an extra Rh atom in amorphous HfO2, charge 0, mean over cells by r2SCAN+rVV10 on r2SCAN geometries (remark: not checked against measurements; a learned potential made the glass) => energy barrier to migrate 10 Å from the most stable site 2.43 eV